Q: What does r2SCAN meta-GGA give for HoRhGe (Pnma)?
A: The density of electronic states at εF is 0.39 per eV per atom.

Q: What does r2SCAN meta-GGA give for NbIrGa (P-62m)?
A: The density of electronic states at εF is 0.37 per eV per atom.

Q: What does r2SCAN+rVV10 give for La3CSe2 (No. 70)?
A: The density of electronic states at εF is 0.32 per eV per atom.

Q: What does r2SCAN meta-GGA give for LaZnIn5 (No. 123)?
A: The density of electronic states at εF is 0.37 per eV per atom.

Q: What does r2SCAN meta-GGA give for Y5Fe2Ag2 (No. 64)?
A: The density of electronic states at εF is 0.97 per eV per atom.

Q: What does r2SCAN meta-GGA give for SrLa5In3 (No. 189)?
A: The density of electronic states at εF is 0.43 per eV per atom.

Q: What does r2SCAN meta-GGA give for Pd3Au4Bi (No. 71)?
A: The density of electronic states at εF is 0.45 per eV per atom.

Q: What does r2SCAN meta-GGA give for Zr10AuBi6 (No. 162)?
A: The density of electronic states at εF is 0.67 per eV per atom.

Task: estimate the r2SCAN meta-GGA result for ordered CaMg0.5Zn1.5Ga2 (No. 115).
Answer: density of electronic states at εF 0.40 per eV per atom

Q: What does r2SCAN meta-GGA give for Sc6Al2N (No. 225)?
A: The density of electronic states at εF is 0.90 per eV per atom.

Q: What does r2SCAN meta-GGA give for Y2Cu4AlGe3 (No. 115)?
A: The density of electronic states at εF is 0.30 per eV per atom.

Task: estimate the r2SCAN meta-GGA result for Zr5GeBi3 (No. 193).
Answer: density of electronic states at εF 0.53 per eV per atom

Q: What does r2SCAN meta-GGA give for Y2Fe3 (No. 64)?
A: The density of electronic states at εF is 0.72 per eV per atom.

Q: What does r2SCAN meta-GGA give for LaMg4Ga2 (No. 136)?
A: The density of electronic states at εF is 0.53 per eV per atom.

Task: estimate the r2SCAN meta-GGA result for Nb2CrMn (No. 123).
Answer: density of electronic states at εF 0.46 per eV per atom

Task: estimate the r2SCAN meta-GGA result for MnPt2Ga2 (No. 59).
Answer: density of electronic states at εF 0.34 per eV per atom